First-principles data

anatase titanium dioxide (space group No. 141), Hf substituting for Ti (Hf$_{\mathrm{Ti}}$) by DD-RSH-CAM -> nearest-neighbour Hf–O distance, charge state 0 2.03 Å, displacement of Hf from the lattice site in charge state 0 0.00 Å